First-principles data

| Formula | Space group | System | Method | Remark | Result |
|---|---|---|---|---|---|
| bare TiN(100) | - | MoCl5 adsorbed on a full inhibitor layer of 1,2,4-triazole (bound by triazole → C2H2N3* + ½ H2; 5.6 per nm²), less one molecule per cell,, 1.78 nm² cell, gas at 10 Pa | transition-state theory on optB88-vdW//r2SCAN+rVV10 | not checked against measurements; with estimated vibrations | base-10 logarithm of the equilibrium fractional coverage of the intact adsorbate at 400 °C, without reactions -4.2 |
| a-In–Ga–Zn–O with cation ratio In:Ga:Zn = 2:1:2 | - | In atom (bonded to 5 O and 1 H; to 5 O without the defect; 2.11 Å from the defect) at an O vacancy holding one H (charge -1; as H on metal; the missing O was bonded to 3 In and 1 Ga; nearest metals Ga at 1.6 Å, In at 2.2 Å, In at 2.4 Å, In at 2.5 Å and Ga at 3.4 Å) | r2SCAN | such values missed their lab check, which had only other elements; a learned potential made the glass; it may ionize in a larger cell; metals trap two of the electrons, and in HSE06 such forms are almost never as stable as charge +1; includes a lasting rearrangement of the glass | ¹¹⁵In NQCC (C_Q) -234 MHz; electric-field-gradient (EFG) asymmetry η 0.73 |
| a-In–Ga–Zn–O with cation ratio In:Ga:Zn = 5:1:6 | - | Zn atom (bonded to 4 O at 1.97 to 2.05 Å), pristine, quenched model 2 | r2SCAN | such values missed their lab check; a learned potential made the glass | ⁶⁷Zn NMR quadrupolar coupling parameter C_Q 16.6 MHz; electric-field-gradient (EFG) asymmetry η 0.65 |
| monoclinic HfO2 | P21/c | B on Hf's site, charge 0, spin 1/2, about C1 symmetry, nucleus: O with 3 Hf at 2.08 to 2.19 Å and 1 O at 2.19 Å, 2.19 Å from the atom with the most spin | DD-PBE0 on HSE06 geometries | - | a_iso(¹⁷O) -54.6 MHz; anisotropic ¹⁷O hyperfine coupling constant b (A∥ = a + 2b) -50.9 MHz; e²qQ/h for ¹⁷O -5.57 MHz; ∫(ρ↑ − ρ↓) dV over the atom's Voronoi cell 0.313 electrons |
| am-InGaZnO4 | - | O atom (neighbours Ga at 1.83 Å (which has 4 O), In at 2.11 Å (6 O), In at 2.18 Å (6 O), In at 2.27 Å (6 O)), pristine, quenched model 5 | LAK ΔSCF on r2SCAN geometries | not checked against measurements; a learned potential made the glass | O 1s core-level shift (CLS) from the mean O binding energy in the pristine film 0.25 eV |
| one H2S molecule on a suspended pristine bilayer of hexagonal SiO2 | - | physisorbed | r2SCAN+rVV10 | - | maximum atomic displacement in the sheet 0.02 angstrom; net spin moment 0.00 μB |
| S substituting for Si at the tetragonal WSi2(110)/N-terminated TiN(111) coincidence interface | - | 1 solute per 0.71 nm², 4:9 surface unit cell match, twist angle 0.2°, TiN strain 1.2% and 0.4% | RPBE | the same calculation in r2SCAN missed its lab check; an idealized interface, with no sites tried inside the TiN; the fracture surfaces are metastable | ΔW_sep per solute atom (Rice-Wang), solute on the WSi2 fracture surface, negative for embrittlement -2.52 eV |
| wurtzite GaN with Mg on 8.33% of the cation sites and Hf on 8.33% of the cation sites | - | stress-free, one quasi-random Ga40Mg4Hf4N48 cell | r2SCAN | not checked against measurements | open-circuit LA velocity along c, vL^D 7.29 km s⁻¹ |
| Cu-doped Σ3 (111)[1-10] coherent twin grain boundary of fcc Rh | - | substitutional at Rh site, 5.33 solute atoms/nm² | PBEsol + Landauer transport | the same calculation in r2SCAN missed its lab check on pure metals' clean boundaries; may not be converged | change in specific resistance relative to the clean grain boundary 0.259 fΩ m²; areal resistance 0.337 fΩ m²; mean reflection coefficient for electrons 42.6 %; ballistic Landauer conductance per unit area 1.264 ×10¹⁵ S/m² |
| amorphous In2O3 | - | O atom (neighbours In at 2.03 Å (which has 6 O), In at 2.06 Å (5 O), In at 2.11 Å (6 O)), defect-free, quenched sample 3, 1 eV broadening, energy scale calibrated to ZnO's measured peak | LAK with a full core hole on r2SCAN geometries | not checked against measurements; a learned potential made the glass | O K-edge absorption cross section at the 1st of 3 peaks 0.77 Mb; X-ray absorption cross-section σ at the 2nd of 3 O K-edge peaks 0.73 Mb; peak absorption cross section σ_peak at the oxygen K edge (3rd peak out of 3) 0.56 Mb |
| bare Ru(0001) | - | surface Ru atom (bonded to 9 Ru, and to W of the adsorbate; level with the adsorbate-free surface's top heavy atom; one of 2 alike) beside the adsorbed product of the step WCl4* → WCl3* + Cl* (earlier: WCl5 dissociates at its bond to Cl), coverage 0.99 per nm² | PBEsol ΔSCF on r2SCAN+rVV10 geometries | its lab check passed, but had no case like this; the product may have lower forms | BE(Ru 3d5/2) relative to the Fermi edge with single-line experimental calibration 279.73 eV; binding energy offset of the ruthenium 3d5/2 photoemission peak from the substrate's own peak -0.26 eV |
| wurtzite GaN with Zn on 16.7% of the cation sites and Zr on 16.7% of the cation sites | - | stress-free, one quasi-random Ga32Zn8Zr8N48 cell, lowest unconstrained path found for polarization reversal in 48 formula units | r2SCAN+rVV10 | not checked against measurements | activation barrier for ferroelectric switching 86.9 meV per formula unit |
| isolated Al⁰–Al⁰ atom pair | - | lowest-energy spin-unrestricted solution found | scalar-relativistic Hartree-Fock | unlike r2SCAN's | number of unpaired electrons (nα − nβ) at r = 0.125 Å 0.00; number of unpaired electrons (nα − nβ) at r = 0.15 Å 0.00 |
| reaction of [Hf(OH)2(H2O)6]²⁺ with C6H6O2 in water to give [Hf(C6H5O2)(OH)(H2O)5]²⁺ and 2 H2O | - | ligand, in any protonation state: catecholate | PBE0-D3(BJ)/SMD//B3LYP-D4 with no outer waters | not checked against measurements, and ωB97M-V/SMD's mean absolute error on binding constants is 8.1 log units | log K at 25 °C 3.4 |
| gas-phase reaction CH3C(CH3)C(CH3)CH3 → dmbd + H2 | - | dmbd: 2,3-dimethylbutadiene | r2SCAN-D4//PBE0-D3(BJ) | the same calculation in ωB97M-V missed its lab check on main-group barriers | one-step enthalpy of activation, 298 K 231.7 kJ/mol |
| clean TiSi2(001) with the C54 structure | - | MoCl5 adsorbed on a full inhibitor layer of aniline (bound by aniline → C6H6N* + H*; 4.5 per nm²), supercell area of 1.57 nm² | optB88-vdW//r2SCAN+rVV10 | not checked against measurements; the adsorbed precursor is ionized, so this holds only at about one per cell; the slab has a lower form | ΔE_ads for the molecularly adsorbed state (negative = stable) -0.97 eV |
| single V adatom on a free-standing pristine 1T-HfSe2 monolayer | - | - | rev-vdW-DF2 on r2SCAN+rVV10 geometries | the same calculation in r2SCAN+rVV10 missed its lab check; may not be converged | maximum binding energy over all sites, relative to the free atom (positive = bound) 3.59 eV; energy at the top of the pass-through barrier, relative to the atom far from the sheet -1.76 eV |
| amorphous In-Zn oxide (In:Zn = 1:2) | - | In atom (bonded to 6 O; 3.33 Å from the defect) at an O vacancy holding two H (charge 0; as two H on metals; the missing O was bonded to 2 In and 2 Zn; nearest metals Zn at 1.9 Å, In at 2.1 Å, In at 2.2 Å, Zn at 3.0 Å and Zn at 3.3 Å) | r2SCAN | not checked against measurements; a learned potential made the glass; with the core hole its sign may differ | initial-state ΔBE(In 1s) vs. the In mean in the defect-free film -0.18 eV; initial-state chemical shift of the In 1s XPS binding energy from the same atom's defect-free value -0.13 eV |
| gallium nitride | - | Pd_Ga defect, net magnetization 3 μB (q = 0), 2 μB (q = -1) | DD-r2SCAN | - | mass-weighted displacement ΔQ between charge states 0 and -1 1.28 amu^½ Å; max. atomic displacement, 0/-1 0.17 angstrom |
| NbIr | Pmma | - | RPBE | not checked against measurements; the lattice has imaginary phonons at 295 K in one or more functionals | resistivity–mean free path product for transport along a, constant-λ approximation 11.0 ×10⁻¹⁶ Ω m²; product of bulk resistivity and electron mean free path for current along b, with constant mean free path 6.72 ×10⁻¹⁶ Ω m²; ρλ along the c axis at constant λ 8.60 ×10⁻¹⁶ Ω m²; orientation-averaged ρ₀λ figure of merit in the constant-mean-free-path approximation 8.43 ×10⁻¹⁶ Ω m² |
| gas-phase reaction TiCpH3 → TiCpH2 + H | - | - | r2SCAN-D4//PBE0-D3(BJ) | not checked against measurements | reaction enthalpy for bond cleavage at 298 K 246.8 kJ/mol |
| interstitial H in amorphous In-Ga-Zn oxide (In:Ga:Zn = 2:2:1) | - | mean over 3 sites with 1 In + 1 Zn around the hydroxyl's O | HSE06 | a learned potential made the glass; not checked against measurements | lowest single-hop barrier, charge +1, proton hopping to another O 0.70 eV |
| amorphous ternary oxide containing indium and gallium in a mole ratio of 1 to 2 | - | H atom (neighbours Ga at 1.53 Å (which has 4 O), In at 2.26 Å (3 O); nearest O at 2.44 and 2.54 Å) at an O vacancy holding one H (charge -1; as H on metal; the missing O was bonded to 1 In and 3 Ga; nearest metals In at 2.0 Å, Ga at 2.1 Å, Ga at 2.2 Å, Ga at 2.4 Å and Ga at 3.2 Å) | r2SCAN | such values missed their lab check, which had only other elements; a learned potential made the glass; metals trap two of the electrons, and in HSE06 such forms are almost never as stable as charge +1 | ²H C_Q 0.083 MHz; electric-field-gradient (EFG) asymmetry η 0.06 |
| Cu on the Al site at the Σ5 (310)[001] symmetric tilt grain boundary of L1_2 Al3Sc | - | solute coverage 0.95 atoms/nm² | LAK + Landauer transport | the same calculation in r2SCAN missed its lab check on pure metals' clean boundaries; may not be converged | change in specific resistance relative to the clean grain boundary 0.030 fΩ m²; areal resistance 1.84 fΩ m²; mean reflection coefficient for electrons 51.6 %; ballistic Landauer conductance per unit area 0.2796 ×10¹⁵ S/m² |
| bare cubic TaN(100), distorted | - | surface Ta atom (bonded to 5 N, and to N of the adsorbate; 0.5 Å below the adsorbate-free surface's top heavy atom; one of 2 alike) beside intact adsorbed NH2, coverage 0.65 per nm² | r2SCAN on r2SCAN+rVV10 geometries | the thin slab distorts; the surface is metastable, as it has a lower form | ground-state Bader charge of Ta 1.86 e; Ta Bader charge (core-hole state, incl. hole charge) 1.38 e |
| Sc-substituted wurtzite AlN (8.33% cation-site substitution) | - | fully relaxed, single Al44Sc4N48 SQS | r2SCAN+rVV10 | - | crystal volume per cation-sublattice site 21.31 Å^3; ratio of lattice constants c/a 1.587; mean u parameter 0.3842 |
| the second transition state in the aqueous cleavage of the Si-O bond of SiF-O at a corner of the cage Si4O6, whose other corners bear H (a cluster model of SiO2) by OH⁻ | - | 3 further explicit waters, etchant at 1 mol/L, associative path; at this point: Si-O breaks | B3LYP-D4/C-PCM | - | distance between the central Si and the leaving O 2.209 angstrom; absolute value of the imaginary frequency 168 1/cm |
| Ru2NbAl | Fm-3m | - | r2SCAN + Boltzmann transport | this method missed its lab check; it has a gap in HSE06, so may be no metal | electron-phonon resistivity ρe-ph at T = 295 K 48.8 uOhm cm; electron-phonon resistivity ρe-ph at T = 373 K 58.8 uOhm cm; electron-phonon resistivity ρe-ph at T = 673 K 83.8 uOhm cm |
| unbroken, regular Si-O bond in the vicinity of the a-SiO2-on-a-InGaZnO4 interface (model no. 2) | - | 2.1 Å into the amorphous SiO2 from interface 1, total charge 0, reaction: Si-O + H2 → Si-H + H-O | r2SCAN + harmonic transition-state theory | one path at one site in one model; may include a change elsewhere in the stack; only H's modes are counted; no tunnelling; not checked against measurements | hydrogen/deuterium rate ratio of the back reaction at 125 °C 2.4; hydrogen/deuterium rate ratio of the back reaction at 400 °C 1.8 |
| isolated slab with 2 metal-atom layers built from bulk ferroelectric Pca21 ZrO2 in the (001) orientation | - | [001] polar axis, F⁻ ions added on the positive face and oxygen replaced with fluorine on the negative, 1 per face per 27 Å², face polarity from the unrelaxed cut | r2SCAN on r2SCAN+rVV10 geometries | not checked against measurements; the film left that phase as it relaxed, and what it became depends on the search | slab excess energy over the bulk crystal and isolated HF and H2O at 0 K, divided by the combined area of both faces 0.785 J m⁻²; energy with respect to the bulk monoclinic (P21/c) phase and isolated HF and H2O molecules at 0 K 704.1 meV per cation; vacuum level difference between the polar faces (positive minus negative) 0.87 eV |
| Cu (111), bare | - | reaction HfCp(NMe2)3 → C11H22HfN3* + H* (by C-H scission; HfCp(NMe2)3 = (cyclopentadienyl)tris(dimethylamido)hafnium) at a full inhibitor layer of 1-hexyne (bound by BuCCH → C6H9* + ½ H2; 6.1 per nm²), less one molecule per cell,, supercell area of 1.48 nm² | r2SCAN+rVV10 | not checked against measurements; a surface atom is drawn up, over an unknown barrier; from a constrained structure, not a true saddle | ΔE‡ relative to the separated reactants 2.72 eV; activation barrier from the adsorbed state 3.38 eV; change in transition-state energy due to the inhibitor (inhibited − uninhibited, most favorable site on each) 3.36 eV |
| NH2/NH-terminated amorphous Si3N4 (4.3 NH2/nm², 4.3 NH/nm²) | - | reaction Ru(chd)(CO)3 → Ru(chd)(CO)2* + CO (Ru(chd)(CO)3 = tricarbonyl(1,3-cyclohexadiene)ruthenium), in-plane cell area 1.16 nm², pressure of the gas 10 Pa | transition-state theory on HSE06-D3(BJ)//r2SCAN+rVV10 | not checked against measurements; its edge-sharing tetrahedra may be unusually reactive; one patch of a glass that a learned potential made; the slab has a lower form | Arrhenius activation energy for product desorption into the gas phase at 250 °C 0.12 eV; log10[k_des(product) (s⁻¹)] at 250 °C 12.9 |